Calculated properties

Within MS-PBEl, tetragonal TaNi (P4/nmm) is found to have an energy of formation of -0.2 eV/atom.
cubic Zn$_{3}$CdS$_{4}$ (P$\bar{4}$3m) was studied in r2SCAN, where its energy of formation equals -0.9 eV/atom.